Calculated properties

zinc blende magnesium selenide, -3% (001) biaxial strain by mTASK => E_onset (α = 10 μm⁻¹) 6.687 eV, reflectivity at 589 nm 8.792 %, index of refraction n for 589 nm light 1.843, imaginary part of the refractive index at 589 nm 0.000, index of refraction n for 193 nm light 2.454, imaginary part of the refractive index at 193 nm 0.106; vs measured: unstrained MgSe (phase not stated): refractive index 2.44 (at 589 nm)